crystal; space group; case; functional; mean distance to the nearest neighbour [Å]; distance between the film's outermost nuclei [Å]; shortest distance between two atoms [Å]
BaGePt; P213, No. 198; (001)-oriented surface, 6.8 Å thick film; DFT-PBE; 2.650; 5.303; 2.405